Task: estimate the RPBE result for migration of Si atoms along the symmetric Σ7 [-111] tilt grain boundary on the (321) plane in fcc Al (remark: the same calculation in r2SCAN missed its lab check).
Answer: energy of substitutional Si above the most favourable Si configuration there 0.00 eV, energy of the Si–vacancy complex on Al sites above the most stable Si configuration there 0.31 eV and relative energy of the Si interstitial or interstitialcy, referenced to the most stable Si state there 0.17 eV

Task: estimate the DFT-PBEsol result for silicon diffusion along the CSL heterointerface of Mo(110) and Ti-terminated TiN(111) (surface cell ratio 14:13, misorientation 0.8°, ε1 = 0.2% and ε2 = -2.7% in TiN) (remark: the same calculation in r2SCAN missed its lab check; an idealized interface).
Answer: energy of substitutional Si above the most favourable Si configuration there 0.00 eV, energy of the Si–vacancy complex on Mo sites above the most stable Si configuration there 2.61 eV and relative energy of the Si interstitial or interstitialcy, referenced to the most stable Si state there 2.64 eV

Q: What does RPBE give for Si diffusion along the Σ19 (116)[1-10] symmetric tilt grain boundary in bcc Mo (remark: the same calculation in r2SCAN missed its lab check)?
A: The energy of substitutional Si above the most favourable Si configuration there is 0.00 eV, the energy of the Si–vacancy complex on Mo sites above the most stable Si configuration there is 0.73 eV and the relative energy of the Si interstitial or interstitialcy, referenced to the most stable Si state there is 0.32 eV.

Task: estimate the RPBE result for silicon grain boundary diffusion in fcc iridium at the Σ9 (221)[1-10] symmetric tilt GB (remark: the same calculation in r2SCAN missed its lab check).
Answer: energy of substitutional Si above the most favourable Si configuration there 0.13 eV, energy of the Si–vacancy complex on Ir sites above the most stable Si configuration there 1.15 eV and relative energy of the Si interstitial or interstitialcy, referenced to the most stable Si state there 0.00 eV